compound & space group & system & method & remark & result \\
\hline
3-atom Cu cluster on α-cristobalite SiO₂(101) with 4.9 F per 100 Å² & - & lowest-lying isomer found, unreacted with the support & rev-vdW-DF2 & the same calculation in r2SCAN+rVV10 missed its lab check & binding energy per atom relative to isolated adatoms (positive = bound) 1.23 eV; energy required to detach a single atom from the cluster onto the bare surface as an isolated adatom 1.37 eV; energy per atom above the bulk-metal reference 2.23 eV; E_b/n relative to isolated gas-phase atoms (positive = bound) 1.37 eV \\
InGaZnO₄ (amorphous, low density, 5.24 g/cm³) & - & O atom (bonded to 1 In, 1 Ga and 1 Zn; 2.66 Å from the defect) at an O vacancy holding one H (charge -1; as H on metal; the missing O was bonded to 2 Ga and 2 Zn; nearest metals Ga at 1.8 Å, Zn at 2.5 Å, Ga at 2.9 Å, In at 3.3 Å and Zn at 3.5 Å) & HSE06 on r2SCAN geometries & such values missed their lab check; a learned potential made the glass; it may ionize in a larger cell; metals trap two of the electrons, and in HSE06 such forms are almost never as stable as charge +1; includes a lasting rearrangement of the glass & ¹⁷O C_Q 5.46 MHz \\
a-Si₃N₄ with an areal density of 4.3 per nm² for NH₂ and 4.3 per nm² for NH & - & reaction CHO2* + H* → H2 + CO2* at a full inhibitor layer of HCOOH (bound by HCOOH + NH2* → CHO2* + NH3; 4.3 per nm²), simulation cell cross-section 1.16 nm² & transition-state theory on HSE06-D3(BJ)//r2SCAN+rVV10 & r2SCAN+rVV10 missed its lab check on layers' densities and losses; its edge-sharing tetrahedra may be unusually reactive; one patch of a glass that a learned potential made; the loss may only thin the layer; the slab has a lower form & log10(r_net / s⁻¹) per site at 150 °C, competing reactions neglected -29.8; log10(r_net / s⁻¹) per site at 250 °C, competing reactions neglected -21.5; log10(r_net / s⁻¹) per site at 350 °C, competing reactions neglected -15.9; log10(r_net / s⁻¹) per site at 450 °C, competing reactions neglected -11.8 \\
bare Ir(111) surface & - & surface Ir atom (bonded to 9 Ir, and to O of the adsorbate; level with the adsorbate-free surface's top heavy atom; one of 4 alike) beside reacted RuO4 (split into O3Ru (on Ir) and O (on Ir)), areal coverage of 0.98 per square nanometer & r2SCAN ΔSCF on r2SCAN+rVV10 geometries & its lab check passed, but had no case like this; other products may be lower & Ir 4f7/2 XPS peak position on a Fermi-referenced binding-energy scale calibrated with one measured line 60.69 eV; Ir 4f7/2 core-level shift with respect to the substrate line -0.12 eV; Ir 4f7/2 BE shift from the substrate line (initial-state part only) -0.14 eV; final-state contribution to the Ir 4f7/2 core-level shift relative to the substrate peak 0.02 eV \\
amorphous multicomponent oxide with In, Ga and Zn cations in a mole ratio of 1:1:4 & - & O atom (bonded to 1 In and 3 Zn at 1.97 to 2.20 Å), no defects, quench #1 & HSE06 on r2SCAN geometries & such values missed their lab check; a learned potential made the glass & ¹⁷O C_Q 3.48 MHz \\
corundum (aluminum oxide) & - & nitrogen at an interstitial site (Nᵢ), at the lowest point of the migration energy curve & hybrid DFT (HSE06) & depends on the cell's size; not checked against measurements & lowest principal elastic dipole moment at charge +3 and E_F = E_v (positive sign: defect expands the lattice) 1.9 eV; elastic dipole tensor, middle principal component, q = +3, E_F at VBM, positive if the defect expands the lattice 1.9 eV; elastic dipole tensor, max. principal value (q = +3, E_F at VBM, > 0 for expansion) 46.9 eV \\
H-terminated Si(111) (one H per surface Si atom) & - & etch step (*Si)3SiBr + HF(g) → (*Si)2SiBrF + *SiH (HF breaking the Si-Si back bond), supercell cross-section 1.15 nm² & HSE06-D3(BJ)//r2SCAN+rVV10 & its k-points omit Γ, so the gap may be too wide & calculated E_gap (thin slab, incl. surface states, before reaction) 1.85 eV; E_HOMO (slab, before reaction, vs. vacuum) -5.50 eV; lowest unoccupied level of the slab relative to the vacuum level before reaction -3.65 eV \\
isolated slab with 8 metal-atom layers built from bulk P21/c ZrO₂ in the (011) orientation & - & each surface carrying 3 added H₂O per 38 Å² & r2SCAN+rVV10 & not checked against measurements & tensile surface stress along the 5.13 Å in-plane lattice vector (compression negative) 0.14 N/m; surface stress f_⊥ (perpendicular to the 5.13 Å cell edge, positive for tension) 0.06 N/m; absolute shear surface stress along the 5.13 Å lattice vector 0.31 N/m \\
bare TiN(100) surface & - & C atom (bonded to 3 H and Si; one of 3 alike) of intact adsorbed SiMe3(OEt), areal coverage of 0.86 per square nanometer & r2SCAN on r2SCAN+rVV10 geometries & the hole is probably overscreened in this small cell & final-state Bader charge of C, including the core-hole charge -1.50 e; adsorbate Bader electron gain in the core-hole state (overstates charge transfer) 0.52 \\
GeNb3S6 & P63/mcm & r2SCAN structure & HSE06 + Boltzmann transport with a constant relaxation time & the same calculation in r2SCAN missed its lab check on Hall coefficients for a constant mean free path; so anisotropic that a polycrystal's value can lie far from the mean & low-field Hall coefficient R_0 for H ∥ a at T = 295 K 6.90 ×10⁻¹⁰ m³/C; R_H (ordinary, B → 0, B ∥ c, T = 295 K, negative if electron-like) 13.1 ×10⁻¹⁰ m³/C; ordinary Hall effect (OHE) coefficient averaged over orientations at 295 K (weak field, negative for electrons) 8.97 ×10⁻¹⁰ m³/C \\
Cu_n cluster (n = 3) adsorbed on a 1T-phase PtSe₂ monolayer & - & energetically preferred flat adsorption geometry & r2SCAN+rVV10 & - & shortest intracluster Cu–Cu distance 2.31 Å; shortest adsorbate–Se(surface) distance 2.37 Å; q_B(cluster) 0.62 e; net spin magnetisation of the cluster by Hirshfeld partitioning 0.0 μB; adhesion energy from a single-point free-cluster reference at the supported geometry (positive if bound) 3.23 eV \\
tetragonal PbTiO3 & P4mm & W on Ti's site & hybrid DFT (HSE06) & spin-orbit coupling matters here, and is left out; a less sure level; less sure for a partly filled d or f shell; the host's gap is unsure & (2+/1+) thermodynamic transition level above the valence band edge 2.33 eV; (2+/1+) thermodynamic transition level below the conduction band edge 0.81 eV; (1+/0) thermodynamic transition level above the valence band edge 2.98 eV; donor ionization energy (1+/0) 0.16 eV \\
polar orthorhombic (Pca21) Hf0.5Zr0.5O2 with Sn on 18.8% of the cation sites & - & stress-free, one quasi-random Hf13Zr13Sn6O64 cell & hybrid DFT (HSE06) & - & mean static dielectric constant at fixed strain 23.6; static dielectric tensor component ε_11 at fixed strain, with 1 along the long axis a 18.0; strain-clamped static dielectric constant ε_bb 24.7; clamped static relative permittivity along the polar axis c 28.0 \\
AlCl3 adsorbed on Cu(100), with half a layer of Cl in fourfold hollows (c(2×2)) & - & non-dissociative adsorption, θ = 0.99 nm⁻² & rev-vdW-DF2 & not checked against measurements & E(adsorbate/surface) − E(surface) − ½E(Al₂Cl₆) 0.02 eV \\
Mg–Ta pair (neutral atoms, isolated) & - & lowest potential curve found, separated-atom asymptote set to zero & scalar-relativistic ωB97M-V & not checked against measurements; lacks spin-orbit coupling, which matters here & interatomic potential at 1.5 Å 15.86 eV; interatomic potential at 1.6 Å 11.51 eV; interatomic potential at 1.8 Å 6.339 eV; interatomic potential at 2 Å 3.153 eV; interatomic potential at 2.2 Å 1.461 eV; interatomic potential at 2.4 Å 0.536 eV \\
the aqueous cleavage of the B-N bond of B(OH)2-NHBH2 (a cluster model of boron nitride) by HF with H3O⁺ & - & 3 further explicit waters, etchant at 1 mol/L, its parts already together, associative path & ωB97M-V/C-PCM//B3LYP-D4 & this method missed its lab check; the change with temperature is unreliable & common logarithm of the transition-state theory (TST) rate per bond per second with 1 molar pre-associated etchant at 80 °C 2.0 \\
B20 rhodium silicide & P2₁3 & - & r2SCAN with spin–orbit coupling & not checked against measurements & Fermi surface area (both spin channels included) 3.91 Å⁻²; mean Fermi velocity v_F 3.30 ×10⁵ m/s; DOS at E_F 0.124 states/(eV atom) \\
hydroxylated tetragonal SrTiO3(001), SrO-ended, with 3.3 OH that bridge two Sr and 3.3 lattice OH per nm² & - & etch step *Sr + *OH + HF(g) + H2O(g) → *Sr-F + H2O(g) + H2O(g) (HF turning OH into H2O, with H2O as the proton's relay, with its F going to Sr), 1.21 nm^2 surface supercell & r2SCAN+rVV10 & the saddle covers only a later part of the step; the saddle may be that of another motion; the surface is metastable, as it has a lower form & QTAIM charge of the reacting F atom in the transition state -0.85 e \\
tetragonal (P42/nmc) HfO2 with uncompensated vacancies on 3.12% of the O sites & - & clamped to the polar phase's (111) plane at -2% biaxial strain, in its own lowest orientation, Hf32O62 cell & r2SCAN+rVV10 & the tetragonal cell is distorted, and is tetragonal only on average & V per cation 33.70 Å^3; (σ_xx + σ_yy)/2 with z along the plane normal, tensile positive 2.4 GPa \\
elementary step HCO* → CO* + H* on CO-precovered Rh(111) (6.0 CO/nm²) & - & cell cross-section 1.01 nm^2 & r2SCAN+rVV10//rev-vdW-DF2 & not checked against measurements; the slab's lower magnetic state isn't used & Δ_rE for separately adsorbed species -0.93 eV \\
dimer-reconstructed Si₀.₅Ge₀.₅(100) bearing OH on Si and H on Ge in all dimers, in an alternating left-right pattern along the row & - & surface Si atom (bonded to O, Si and Ge, and to O of the adsorbate; 1.4 Å below the adsorbate-free surface's top heavy atom) beside reacted acetic acid (inserted into a surface Ge-Si bond), areal coverage of 0.82 per square nanometer & HSE06 ΔSCF on r2SCAN+rVV10 geometries & one random arrangement of the alloy; other products may be lower & binding energy E_b of the silicon 2p3/2 level with respect to the vacuum level of the surface without adsorbates (calibrated to one measured line) 105.37 eV; Si 2p3/2 core-level shift with respect to the substrate line 1.63 eV \\
interstitial N at the coherent interface of C54 TiSi2(001) with O-terminated α-quartz SiO2(0001) & - & a single solute atom per 0.59 nm², 1:1 in-plane cell ratio, misoriented by 0.1°, SiO₂ strained -2.9%/-3.4%, shortest axis taken as a and longest as c & DFT (PBEsol) & not checked against measurements; an idealized interface, with no sites tried inside the SiO2 & most negative segregation energy from an interstitial site in bulk TiSi₂ (negative if segregation is favoured) -2.10 eV \\
the aqueous cleavage of the Si-Si bond of SiH-Si under the dimer of a nine-atom cage cut from Si(100) and capped with H (a cluster model of silicon) by F⁻ & - & 3 further explicit waters, etchant at 1 mol/L, direct path with no adduct & r2SCAN-D4/SMD//B3LYP-D4 & this method missed its lab check & Gibbs free energy of the reactant complex relative to the separated reactants at 25 °C 30.7 kJ mol⁻¹; Gibbs energy at 25 °C of transition state 1 (Si–F formation with Si–Si scission) with respect to the infinitely separated reactants 101.9 kJ mol⁻¹; ΔG of the intermediate vs. separated reactants (bond broken, new group bound to the center, 25 °C) 88.2 kJ mol⁻¹; ΔG(separated reactants → TS2) at 25 °C (H transfer) 106.0 kJ mol⁻¹; ΔG(separated reactants → product complex) at 25 °C -16.4 kJ mol⁻¹ \\
pseudomorphic Co overlayer on Ir(111) & - & 3-monolayer film & r2SCAN+rVV10 & - & work function (WF) 4.39 eV; shortest interfacial bond length to substrate Ir 2.59 Å; Bader atomic charge averaged over the first layer 0.21 e; absolute Hirshfeld spin moment per atom of the top layer 2.01 μB; d-band center of the top layer relative to the Fermi level -1.87 eV \\
gas-phase reaction BCl2(StBu) → BCl2(SH) + Me2C=CH2 & - & - & transition-state theory on CCSD(T)//PBE0-D3(BJ) & not checked against measurements & log10 of the high-pressure-limit rate constant in s⁻¹ at 200 °C -10.8; log10 of the high-pressure-limit rate constant in s⁻¹ at 300 °C -6.4; log10 of the high-pressure-limit rate constant in s⁻¹ at 400 °C -3.3 \\
bare AlN(10-10) surface & - & C atom (in CH3Ga; bonded to 3 H and Ga) of reacted GaMe3 (split into CH3Ga (on Al and N) and 2 × CH3 (on Al)), areal coverage of 1.08 per square nanometer & PBEsol ΔSCF on r2SCAN+rVV10 geometries & its lab check passed, but had no case like this; other products may be lower & binding energy E_b of the carbon 1s level with respect to the vacuum level of the surface without adsorbates (calibrated to one measured line) 289.57 eV \\
an SnS-type monolayer of SnS & - & at -2% strain along the zigzag axis with the other axis held, uniform polarization reversal at fixed lattice & r2SCAN+rVV10 & not checked against measurements & polarization switching barrier 95.15 meV per 4-atom cell \\
pristine W(110) & - & reaction Hf(NMe2)4 → C8H23HfN4* + H* (by C-H scission; Hf(NMe2)4 = tetrakis(dimethylamido)hafnium) at a full inhibitor layer of trichloro(propyl)silane (bound by Si(nPr)Cl3 → SiC3H7* + 3 Cl*; 1.3 per nm²), less one molecule per cell,, simulation cell cross-section 1.48 nm² & rev-vdW-DF2//r2SCAN+rVV10 & not checked against measurements; the inhibitors move aside, over an unknown barrier & saddle-point energy relative to the isolated reactants -2.93 eV; activation energy from the adsorbed state 0.36 eV; inhibitor-induced shift in transition-state energy (inhibited minus uninhibited surface, each at its best site) 0.11 eV; ΔE, separated reactants → adsorbed products -3.80 eV \\
vacuum-separated HfO₂ (001) slab containing 6 cation planes and constructed from the non-centrosymmetric orthorhombic structure (space group Pca2_1) & - & polar axis c, with 2 × (OH⁻ added on the positive face and H⁺ added on the negative face) per 26 Å² cell, faces named by its polarization as cut & PBEsol on r2SCAN+rVV10 geometries & not checked against measurements; the film left that phase as it relaxed, and what it became depends on the search; rough, as the bare film leaves this phase & H₂O adsorption energy per pair of charges placed on the faces, relative to the clean slab (negative if exothermic) -2.033 eV \\
Σ83 (735)[11-2] symmetric tilt grain boundary in CsCl-type RhAl & - & - & DFT (PBEsol) & not checked against measurements & grain boundary formation energy 1.556 J m-2 \\
the aqueous reaction H2O + Hf(OH)3(NH2) → NH3 + Hf(OH)4 & - & undissociated molecules at 1 mol/L in pure water, no explicit solvent & r2SCAN-D4/SMD//B3LYP-D4 & checked against only a few measurements & free-energy change ΔG from reactants to products at 25 °C -75.8 kJ mol⁻¹ \\
aqueous cleavage of the Si-O bond of Si(CH(CH3)2)(OH)2-OSiH3 (a cluster model of a low-k film or a silane's monolayer) by HF & - & 3 additional explicit water molecules, 1 M etchant, associative mechanism & PBE0-D3(BJ)/SMD//B3LYP-D4 & this method missed its lab check & Gibbs free energy of the reactant complex relative to the separated reactants at 25 °C 15.7 kJ mol⁻¹; Gibbs free energy of the first transition state (Si-F bond formation and H transfer) relative to the separated reactants at 25 °C 69.4 kJ mol⁻¹; Gibbs energy change from the separated reactants to the first intermediate (adduct) at 25 °C 65.7 kJ mol⁻¹; ΔG(IM2) relative to isolated reactants (adduct, T = 25 °C) 53.9 kJ mol⁻¹; Gibbs free energy of TS3 (Si-O bond cleavage) relative to the separated reactants at 25 °C 56.8 kJ mol⁻¹; ΔG(separated reactants → product complex) at 25 °C 10.0 kJ mol⁻¹ \\